Computed values

Calculations on a thin (10-10)-oriented layer of Co4 Fe1 Pt1 (~10 Å thick) with r²SCAN yield a density of states within about 0.2 eV of the Fermi level of 0.720 states/eV per atom, a spin polarisation near the Fermi level of -61.40 % and a largest spin moment on one atom of 3.071 μB.
With PBEsol, we obtain for a substitutional B impurity at the Pt site (site 1 of 3) in tetragonal platinous sulfide in P4_2/m (on 1 of 16 sublattice sites) a substitution energy of 2.65 eV.
Calculations on a substitutional Pt impurity at the Ni site in orthorhombic Co1 Fe1 Ni1 in Imm2 (on 1 of 9 sublattice sites) with PET-OMat-S (machine-learned potential) yield a substitution energy of -0.25 eV.
Calculations on hexagonal Al3 Ru1 Sn2 Y3 in P-62m with r2SCAN+SOC (remark: doubtful: it includes the strain energy of another functional's geometry) yield an energy of formation of -0.76 eV per atom.
With r2SCAN+rVV10, we obtain for a substitutional Ga impurity at the Co site in tetragonal cobalt monotelluride in P4/nmm (on 1 of 16 sublattice sites) a substitution energy of 0.04 eV.
With TM, we obtain for Si substituting for C (next to 3 Ta and 3 V) in HfTaVC2 in R3m (1 in 14) (remark: doubtful: it includes the strain energy of another functional's geometry) a substitution energy of 2.85 eV.
Calculations on a (100)-oriented tetragonal Ag1 Ba1 F1 S1 surface in P4/nmm (thickness t = 16.8 Å) with AM05 yield an ionization potential of 3.80 eV.
With r²SCAN, we obtain for a (010) film of Fe2P2O7 (about 12 Å thick, with Co for the outermost Fe) an ionization potential of 4.47 eV.